Simulation summary

NaYS2 in R-3m by DFT (r2SCAN) → κph,a (300 K, r2SCAN BTE) 5.90 W m-1 K-1, κL along b at room temperature (r2SCAN, phonon BTE) 5.90 W m-1 K-1, phonon thermal conductivity along the c axis at room temperature from r2SCAN Boltzmann transport calculations 2.41 W m-1 K-1, phonon MFP at 50% of cumulative κL at room temperature from the Boltzmann transport equation with r2SCAN 17.6 nm, isotope-pure κph at room temperature, averaged over directions (BTE, r2SCAN) 4.76 W m-1 K-1, proportion of heat-carrying phonon scattering due to four-phonon interactions in an r2SCAN BTE calculation at room temperature 12.0 %
As2 Ba1 Ga2 in P21/c by DFT (r2SCAN) → κph,a (300 K, r2SCAN BTE) 1.92 W m-1 K-1, κL along b at room temperature (r2SCAN, phonon BTE) 2.05 W m-1 K-1, phonon thermal conductivity along the c axis at room temperature from r2SCAN Boltzmann transport calculations 2.56 W m-1 K-1, phonon MFP at 50% of cumulative κL at room temperature from the Boltzmann transport equation with r2SCAN 31.1 nm, isotope-pure κph at room temperature, averaged over directions (BTE, r2SCAN) 2.13 W m-1 K-1, proportion of heat-carrying phonon scattering due to four-phonon interactions in an r2SCAN BTE calculation at room temperature 5.0 %